Computed values

[r²SCAN+rVV10//rev-vdW-DF2] Mo5Si3 [I4/mcm], (110) surface, outer planes as cut: Mo2/Mo2Si2/Mo2/Si at depths of 0.0/1.4/2.7/3.6 Å, axes: 9.7 × 9.7 × 4.9 Å (remark: not checked against measurements): surface formation energy (at mid-range chemical potentials) = 3.52 J/m2